DFT results

crystal, symmetry, system, theory, remark, result, measured
AuScO2, R-3m, -, PET-OMat-S (machine-learned potential), -, B_0 127 GPa, -
Zr3TiPt4Si4, Pm, +2% biaxial strain in the (001) plane, PBEsol, "doubtful: the average over energy may be far from the value at the Fermi level itself, and can even change the other way", D(E) averaged from about 0.4 eV below to about 0.4 eV above E_F 0.368 states/eV per atom, -
Na2NbBiO6, R-3, -, HSE06@PBE, -, calculated E_gap 2.7 eV, -
ferroelectric orthorhombic HfO2, -, -1% biaxial strain in the (001) plane, PBE, -, length of lattice vector a 5.215 Å; unit-cell parameter b 4.997 Å; lattice parameter c 5.110 Å; theoretical density 10.50 g/cm³; average nearest-neighbor distance ⟨d_NN⟩ 2.061 Å; min. Hf–1NN distance 2.031 Å, unstrained HfO2 (phase not stated): density 10.108 g/cm³ (X-ray diffraction)
ScHF2, P4/mmm, -, SevenNet-0 (machine-learned potential), -, enthalpy of formation -2.7 eV per atom, -
Hg2SeTe, P-4m2, -, PBEsol, -, mean atomic volume 32 Å³/atom, -
Pb3ZrTi2O9, Pmm2, -0.75% uniaxial strain along [100], MACE-MPA-0 (machine-learned potential), doubtful: it relaxed to a cell whose proportions differ from the given one's by over 8%, strain energy 0.273 meV/atom; uniaxial stress σ (positive in tension) -0.787 GPa, -
Si, I-43m, +3.6% uniaxial strain along [001], GFN1-xTB (tight binding), -, strain energy 8.644 meV/atom; uniaxial stress σ (positive in tension) 3.245 GPa, -
VNiGeSi, Pmn2_1, -, PBEsol, -, mean atomic volume 13 Å³/atom, -
antifluorite Rb2Se, -, -, PBEsol, -, wavenumber of the lowest-lying optical phonon at the Brillouin zone centre (negative if imaginary) 77.88 1/cm, -
LiCdPO4, I-4, -, MACE-MPA-0 (machine-learned potential), without LO-TO splitting, highest Γ-point phonon frequency 953 1/cm, -
WS2, -, "sheet, +1.5% biaxial strain in its plane", PET-OMAD-S (machine-learned potential), without LO-TO splitting, highest Γ-point phonon frequency 424 1/cm, -